crystal  symmetry  system  functional  remark  isotropic ⁷³Ge hyperfine constant [MHz]  b(⁷³Ge) (hyperfine tensor with A∥ = a + 2b) [MHz]
zinc-blende SiGe  F-43m  vanadium (V, which isn't a vacancy) on Si's site, an ordered alloy, charge -1, spin 1, about Td symmetry, nucleus: Ge with 4 Si at 2.39 to 2.40 Å, 6.06 Å from the atom with the most spin, mean of 12 alike  r2SCAN on HSE06 geometries  the isotropic part lacks core polarization  1.05  0.11
alpha-germanium  -  interstitial Mn, at the measured lattice, charge +1, spin 2, about C3v symmetry, nucleus: Ge with 4 Ge at 2.45 Å, 4.91 Å from the atom with the most spin  DD-PBE0 on HSE06 geometries  the isotropic part lacks core polarization  3.92  -0.08
rutile germanium oxide  P4_2/mnm, #136  substitutional Ir impurity at the Ge site, charge 0, spin 1/2, about D2h symmetry, nucleus: Ge with 6 O at 1.88 to 1.91 Å, 3.44 Å from the atom with the most spin, mean of 4 alike  r2SCAN on HSE06 geometries  the isotropic part lacks core polarization  1.05  -0.04